GdAlNb2O6 (C2/m) by r²SCAN → shear modulus 100 GPa, Young's modulus 249 GPa
(101)-oriented CuNb<sub>3</sub>O<sub>8</sub> surface (P2<sub>1</sub>/c, No. 14) by r²SCAN → surface energy 0.83 J/m2
Al<sub>8</sub>C<sub>5</sub>S<sub>2</sub> (P-3m1, No. 164), temperature: 300 by Boltzmann equation in r2SCAN+rVV10 → mean lattice thermal conductivity at 300 K by the Boltzmann equation in r2SCAN 22.17 W/(m K), lattice thermal conductivity in its worst direction at 300 K by the Boltzmann equation in r2SCAN 2.65 W/(m K), ratio of the best direction's lattice thermal conductivity to the worst's at 300 K by the Boltzmann equation in r2SCAN 12.07, mean width of the phonons, as a share of their frequency, at 300 K by the Boltzmann equation in r2SCAN 1.12 %, share of the lattice thermal conductivity that is tunnelling between modes at 300 K by the Boltzmann equation in r2SCAN 1.28 %
Ag<sub>3</sub>Sn<sub>5</sub>P<sub>6</sub> (I-43m, No. 217) by r²SCAN → bulk modulus 59 GPa
Ga<sub>2</sub>Al<sub>2</sub>GeO<sub>8</sub> (C2/m, No. 12), temperature: 300 by HSE → lattice thermal conductivity in its best direction at 300 K by the Boltzmann equation in HSE06 34.31 W/(m K), mean lattice thermal conductivity with one isotope of each element at 300 K by the Boltzmann equation in HSE06 22.29 W/(m K), share of the heat-carrying phonons' scattering that is by four-phonon collisions at 300 K by the Boltzmann equation in HSE06 2.8 %, free path beyond which half of the heat is carried at 300 K by the Boltzmann equation in HSE06 74.7 nm, lattice thermal conductivity along a at 300 K by the Boltzmann equation in HSE06 13.25 W/(m K), lattice thermal conductivity along b at 300 K by the Boltzmann equation in HSE06 34.31 W/(m K)
NaTi<sub>2</sub>Br<sub>3</sub>Cl<sub>6</sub> (P6<sub>3</sub>/m, No. 176), without spin polarization by r2SCAN+U+rVV10 → volume 25.9 Å³/atom
LuHfHO3 (R3m) by DD-r2SCANH with spin-orbit coupling → excess of the least direct gap over the band gap by DD-r2SCANH 0.00 eV
HfSnO4 (P2/c) by HSE → lattice thermal conductivity in its best direction at 300 K by the Boltzmann equation in HSE06 19.31 W/(m K)
Cs<sub>2</sub>Sb<sub>2</sub>(O<sub>2</sub>)F<sub>10</sub> (P2/m, No. 10) by BSE on r2SCAN → linear dichroism of the O K edge 15.44 Mb, depth of the O K edge's first peak under the conduction band by the Bethe-Salpeter equation 5.5 eV
Nd<sub>2</sub>WO<sub>6</sub> (P2/c, No. 13) by r2SCAN+U → density 7.67 g/cm³, energy above competing phases 7 meV/atom; vs experiment: Nd2WO6 (monoclinic, scheelite-related, C2/c): density 7.55 g/cm³ (single crystal, X-ray density, X-ray diffraction)
NaThSb<sub>2</sub> (Pbcm, No. 57) by optB86b-vdW → volume 28.3 Å³/atom
Ca<sub>2</sub>PbS<sub>3</sub> (Cmcm, No. 63) by r2SCAN+rVV10 → shear modulus 37 GPa, Young's modulus 94 GPa
Pa<sub>2</sub>Fe<sub>3</sub>Co (Cm, No. 8) by r²SCAN → width of the hyperbolic range of photon energy 0.00 eV, chroma C* 1, lightness L* 80, redness a* 0.00, yellowness b* 1, least plasma energy over polarisations 1.43 eV
BeGeP<sub>2</sub> (Pna2<sub>1</sub>, No. 33) by HSE → calculated band gap 1.47 eV
epsilon-Ti<sub>2</sub>N by r2SCAN, with independent particles → film's extinction coefficient k at 365 nm 2.34, film's refractive index n at 365 nm 2.26
rutile HfO<sub>2</sub> by r2SCAN0 → calculated band gap 6.85 eV; vs experiment: HfO2 (phase not stated): band gap 5.8 eV (approximate value)